Computed values

TiW5Al2 (space group P-4m2)
functional: HSE06
atomic volume: 15 Å^3/atom

ilmenite nickel titanate, Re_Ti, 1 in every 8 substituted
functional: r²SCAN
remark: not the ground state
highest spin magnetic moment among all atomic sites: 1.628 Bohr magnetons

Cu3Au5In (space group Cm)
functional: r²SCAN
N(E) within ~0.4 eV of E_F: 0.275 states/eV per atom

Ca3Cu2O5 (space group Immm), (010) surface, 5.7 Å film
functional: WC
CBM depth below vacuum: 3.5 eV

W3Ge (space group Pm-3n), neutral H interstitial, 32-atom cell
functional: r²SCAN
greatest distance moved by any host atom: 0.090 angstrom

ordered Sn0.125Ge0.875Se (space group Pm), V_Se⁰ (site 8 of 8), relative to the pure elements, supercell of 32 atoms
functional: rev-vdW-DF2
remark: doubtful: it includes the strain energy of another functional's geometry
defect formation enthalpy ΔH_f: 2.4 eV

SrTa4O11 (space group P6322), Mg_Ta (site 2 of 2), 1 in every 8 substituted
functional: optB88-vdW
M_tot per cell: 2.994 Bohr magnetons
highest spin magnetic moment among all atomic sites: 0.565 Bohr magnetons

Mg4PdAg2Sn (space group R-3m), neutral Ag vacancy, 32-atom cell, from the pure elements
functional: PBEsol
defect formation enthalpy ΔH_f: 0.5 eV

Sc3InAl4N8 (space group Cm)
functional: r2SCAN+D3(BJ)
computed largest spacing between adjacent energy levels near the Fermi level: 1.616 eV
computed electronic gap between occupied and empty levels: 1.616 eV

Mg4Zn4S5Te3 (space group P3m1), Br_S (site 3 of 5), 1 in every 15 substituted
functional: PBEsol
remark: doubtful
computed largest spacing between adjacent energy levels near the Fermi level: 0.282 eV

BeZnS2 (space group Pmn21), (010) surface, 21.7 Å film
functional: HLE17
valence band maximum below the vacuum level: 7.5 eV

MnIr3 (space group I4/mmm), neutral Ir vacancy (site 1 of 2), 32-atom cell
functional: r²SCAN
N(E) within ~0.4 eV of E_F: 0.848 states/eV per atom
near-E_F spin polarization: -4.57 %
M_tot per cell: 1.145 Bohr magnetons
highest spin magnetic moment among all atomic sites: 3.718 Bohr magnetons